Computed values

r2SCAN predicts that GeSbTe$_3$ (space group R3m) (uniaxial strain ε = -2.4% along [1$\bar{1}$00]) has a density of states within about 0.2 eV of the Fermi level of 0.441 states/eV per atom.

HSE03 predicts that antimony sulfochloride (space group C2/m) has a computed band gap of 1.82 eV.

PBEsol gives BaNbNO$_2$ (space group P4mm) (remark: doubtful) a mean electronic relative permittivity of 6.235 and a long-wavelength refractive index (mean over directions) of 2.497.

optB88-vdW predicts that NbSe2Cl2 (space group C2/m) has a formation energy of -1.08 eV per atom.

r2SCAN predicts that bismuth orthoarsenate (space group Pbcn) (remark: without LO-TO splitting) has a highest zone-center phonon frequency of 819 cm⁻¹.

r2SCAN gives Sc5In3N8 (space group Pmmm) a formation energy of -1.30 eV per atom.

LDA gives Fr2LuAgI3Br3 (space group Fmm2) (remark: doubtful: it includes the strain energy of another functional's geometry) an energy of mixing from Fr2LuAgBr6 and Fr2LuAgI6 in the Fm-3m structure of 7.859 meV/atom.

Experimentally, unstrained LiZnAs (F-43m) has a band gap of 1.51 eV. DD-r2SCANH gives LiZnAs (space group F-43m) (on the lattice of LiZnP) a computed smallest direct gap of 2.292 eV.

PBEsol predicts that Al$_5$P$_3$As$_2$ (space group R3m) ((0001)-plane biaxial strain: +2.4%) (remark: without LO-TO splitting) has a highest zone-center phonon frequency of 448 cm⁻¹.

CHGNet 0.3.0 (machine-learned potential) gives NbPt$_3$ (space group Pm$\bar{3}$m) ((001)-plane biaxial strain: +0.5%) an energy relative to the unstrained cell of 0.262 meV/atom and a mean in-plane stress, positive in tension of 0.487 GPa.

Experimentally, unstrained PtSn (B8_1, P63/mmc) has a band gap of 0 eV (a metal, no gap). r2SCAN predicts that NiAs-type PtSn ((0001)-plane biaxial strain: +1.5%) has a computed band gap of 0.00 eV.

r2SCAN gives LaY3O6 (space group Cm) a mean electronic relative permittivity of 4.216 and a long-wavelength refractive index (mean over directions) of 2.053.

r2SCAN gives LaScSe$_2$O$_2$ (space group Aea2) a mean electron effective mass of 0.45 electron masses.

r2SCAN predicts that BaGaAlSe$_4$ (space group P4/nbm) has a lowest optical phonon at the zone centre (negative if imaginary) of 34.63 cm⁻¹.

r2SCAN gives Sr$_2$CoO$_2$Cl$_2$ (space group I4/mmm) a lowest optical phonon at the zone centre (negative if imaginary) of 92.29 cm⁻¹.

rVV10 predicts that Al4S4TeSe (space group Cm) (-4.5% biaxial strain in the (100) plane) has a volume of 22.4 Å³ per atom.

PBEsol gives In$_3$Se$_2$SF$_3$ (space group R32) a mean electron effective mass of 0.16 electron masses.

revTPSS predicts that CaAuSb (space group P6$_3$mc) (uniaxial strain ε = -2.4% along [1$\bar{1}$00]) has a density of states within about 0.2 eV of the Fermi level of 0.118 states/eV per atom.

WC predicts that MgZn$_2$Te$_3$ (space group P3m1) has a computed smallest direct gap of 1.227 eV.

In the lab, MgGeO3 (phase not stated) shows a formation enthalpy of -1208.3 kJ/mol (298 K). MACE-MPA-0+D3(BJ) (machine-learned potential) gives post-perovskite magnesium metagermanate a formation energy of -2.26 eV per atom.

PBEsol gives chalcopyrite zinc germanium dinitride a lowest optical phonon at the zone centre (negative if imaginary) of 165.3 cm⁻¹.

r2SCAN+rVV10 predicts that Ru$_5$IrNi$_3$ (space group P31m) has a density of states within about 0.2 eV of the Fermi level of 1.341 states/eV per atom.

rVV10 predicts that bismuth selenide chloride (space group P3m1) has a lowest optical phonon at the zone centre (negative if imaginary) of 94.14 cm⁻¹.

r2SCAN gives normal spinel dizinc stannate (using the Zn$_2$PbO$_4$ cell parameters) a mean distance to the nearest neighbour of 2.042 Å and a mean distance from the Sn site to its 4 nearest neighbours of 2.001 Å.

r2SCAN predicts that monoclinic ordered CuInSe<sub>0.5</sub>S<sub>0.5</sub>Te (space group C2) has a mean distance from In to its 4 nearest neighbours of 2.694 Å.

PBEsol predicts that CsKAuP (space group P21/m) (at 2 GPa) (remark: doubtful) has a static dielectric constant of 12.5.

r2SCAN gives Ag$_2$NiAl$_3$ (space group P4/mmm) a resistivity times mean free path, ρλ (along c) of 19.23 10⁻¹⁶ Ω m².

HSE06 gives K$_2$CuAs (space group Cmcm) a volume of 28.5 Å³ per atom.

PBEsol gives SnN2 (space group Pa-3) (remark: without LO-TO splitting) a highest zone-center phonon frequency of 899 cm⁻¹.

r2SCAN+SOC predicts that Nb4VCrC2N4 (space group Cm) has a volume of 10.2 Å³ per atom.

r2SCAN gives KAuSe$_2$ (space group P4/mbm) a computed smallest direct gap of 1.314 eV.

PET-MAD-S 1.6 (machine-learned potential) gives Ga$_3$BNAs$_3$ (space group Amm2) a volume of 17.3 Å³ per atom.